DFT-r2SCAN predicts that P substituting for S in NiCo2S4 (space group Fd-3m) (6.25% P) has a unit cell dimension a of 9.288 Å, a ⟨d⟩ from the doped site to its 4 NNs of 2.224 Å and a volume change per atom of -0.136 %.